Calculated properties

At the rev-vdW-DF2 level, CH3N adsorbed on Si-terminated IrSi(011) (axes b < a < c) shows a shortest N–Si bond length between adsorbate and surface of 1.76 Å, a shortest N–Ir bond length between adsorbate and surface of 2.12 Å, a length of the C–H bond in the adsorbed state of 1.10 Å and a length of the C–N bond in the adsorbed state of 1.45 Å.

According to vdW-DF2, Hf(NEtMe)4 adsorbed on bare CoSi2(111), ending in a Si-Co-Si trilayer (molecularly adsorbed at 0.91 per nm²) has a shortest bond from adsorbate N to surface Si of 1.92 Å.

According to rev-vdW-DF2, SiCl2OCH(CH2N(CH3)2)(CH3) adsorbed on Si-terminated NiSi2(111) has a shortest N–Si bond length between adsorbate and surface of 2.17 Å, a shortest adsorbate-surface Si-Si bond length of 2.36 Å, an intramolecular C–C bond length of the adsorbed species of 1.52 Å, a maximum C–N bond distance in the adsorbate of 1.50 Å, a length of the C–O bond in the adsorbed state of 1.44 Å and a length of the O–Si bond in the adsorbed state of 1.66 Å.

According to rev-vdW-DF2, SiIN(CH3)2 on Si-terminated tetragonal MoSi2(112) (remark: some starts fell apart, so it may be short-lived) has a shortest N–Si bond length between adsorbate and surface of 1.98 Å, a shortest adsorbate-surface Si-Si bond length of 2.30 Å, a shortest Si–Mo bond length between adsorbate and surface of 2.45 Å, a maximum C–N bond distance in the adsorbate of 1.49 Å, a length of the N–Si bond in the adsorbed state of 1.88 Å and a length of the Si–I bond in the adsorbed state of 2.51 Å.

According to rev-vdW-DF2, SiCl2N(CH3)2 adsorbed on Si-terminated PtSi(011) (axes b < a < c) has a shortest N–Si bond length between adsorbate and surface of 1.94 Å, a shortest adsorbate-surface Si-Si bond length of 2.33 Å, a maximum C–N bond distance in the adsorbate of 1.51 Å, a length of the N–Si bond in the adsorbed state of 1.94 Å and a maximum Si–Cl bond distance in the adsorbate of 2.08 Å.

According to r2SCAN+rVV10, adsorbed N2H4 on a dried amorphous SiO2 surface having strained, exposed Si atoms and 1.4 free OH groups per nm² (molecularly adsorbed at 0.69 per nm²) (remark: one small patch, and a learned potential made the glass; the surface is metastable, as it has a lower form) has a shortest bond from adsorbate N to surface Si of 1.90 Å, a largest change in d(N–N) from the free to the adsorbed molecule of 0.030 Å and a largest N-H bond length change upon adsorption of 0.010 Å.

According to rev-vdW-DF2, SiH2OCH(CH2N(CH3)2)(CH3) adsorbed on Ni/Si-terminated NiSi(111) has a shortest N–Si bond length between adsorbate and surface of 2.13 Å, a shortest O–Si bond length between adsorbate and surface of 1.98 Å, a shortest Si–Ni bond length between adsorbate and surface of 2.18 Å, a shortest adsorbate-surface Si-Si bond length of 2.93 Å, an intramolecular C–C bond length of the adsorbed species of 1.52 Å and a maximum C–N bond distance in the adsorbate of 1.50 Å.

At the rev-vdW-DF2 level, SiH3N(CH3)2 on Si-terminated MnP-type RhSi(011), axes b < a < c (remark: some starts fell apart, so it may be short-lived) shows a shortest N–Si bond length between adsorbate and surface of 1.94 Å, a shortest Si–Rh bond length between adsorbate and surface of 2.36 Å, a shortest adsorbate-surface Si-Si bond length of 2.81 Å, a shortest H–Rh bond length between adsorbate and surface of 1.67 Å, a length of the C–N bond in the adsorbed state of 1.49 Å and a length of the N–Si bond in the adsorbed state of 1.90 Å.

According to rev-vdW-DF2, (CH3)3CNH adsorbed on Si-terminated TaSi2(10-12) has a shortest N–Si bond length between adsorbate and surface of 1.82 Å, a shortest N–Ta bond length between adsorbate and surface of 2.31 Å, a maximum C–C bond distance in the adsorbate of 1.53 Å and a length of the C–N bond in the adsorbed state of 1.52 Å.

According to rev-vdW-DF2, the NH/TiSi2(021) adsorption system (C49 phase, Si outermost layer, axes ordered a < c < b) has a shortest N–Si bond length between adsorbate and surface of 1.76 Å, a shortest N–Ti bond length between adsorbate and surface of 2.15 Å and a length of the N–H bond in the adsorbed state of 1.02 Å.

At the r2SCAN+rVV10 level, an atomic N adsorbate on dimer-reconstructed Si(100)-(2×1) carrying one Cl per dimer atom (0.85/nm² coverage) (remark: the gap nearly closes, so it's sensitive to the cell and method; a bond of the surface opens) shows a shortest bond from adsorbate N to surface Si of 1.65 Å.

According to r2SCAN+rVV10, aniline adsorbed on Si0.5Ge0.5(100)-(2×1), with one Cl on each dimer atom (molecularly adsorbed at 0.82 per nm²) (remark: one random arrangement of the alloy) has a shortest bond from adsorbate N to surface Si of 1.99 Å, a length of the shortest N-H···Cl H-bond, measured from the adsorbate H atom to the acceptor of 2.27 Å, a largest C-N bond length change upon adsorption of 0.069 Å, a largest N-H bond length change upon adsorption of 0.023 Å and a largest change in d(C–C) from the free to the adsorbed molecule of -0.013 Å.